First-principles data

| crystal | symmetry | system | functional | remark | result |
|---|---|---|---|---|---|
| V_O with added N near the a-Al2O3/a-In3GaZn2O8 interface | - | 6.7 Å into the a-In3GaZn2O8 from interface 2 | HISS | one site in one model; shallow levels aren't counted; includes a wider rearrangement of the stack; a more oxidized form may be more stable; its depth differs with its charge | stable charge with the Fermi level at the VBM of amorphous In3GaZn2O8 5 e |
| interstitial Si near the interface of HfO2/SiO2 on Si(001) | - | 0.4 Å into the amorphous SiO2 from interface 2, the first interface of SiO2 with HfO2, bonded to 3 O + 1 Si at charge +2, bonded to 3 O + 1 Si at charge 0 | TASK | one site in one model; shallow levels aren't counted; includes a wider rearrangement of the stack | stable charge across the gap of Si 2 e |
| bare (1-102)-oriented α-Al2O3 surface | - | etch step *AlF2 + HF(g) → *AlF2-F + H (on 1 O), where F is shared with Al (HF splitting its H-F bond; once the site has reacted with 2 HF), 1.22 nm² surface cell | rev-vdW-DF2//r2SCAN+rVV10 | not checked against measurements; a barrierless path may exist; a higher saddle may lie on the way; the saddle covers only a later part of the step; the saddle covers only part of the step | reverse barrier 0.08 eV |
| Zr (zirconium) | P63/mmc | fluorine diffusing interstitially, slowest diffusion direction, almost isotropic | RPBE + harmonic transition-state theory on rescaled r2SCAN geometries and vibrations | not checked against measurements | log10 of the diffusivity in m²/s (100 °C) -20.8; log10 of the diffusivity in m²/s (400 °C) -14.3; log10 of the diffusivity in m²/s (800 °C) -11.4; activation energy of diffusion (Arrhenius slope at 400 °C) 1.07 eV; log10 of the diffusion prefactor D0 in m²/s (400 °C) -6.4 |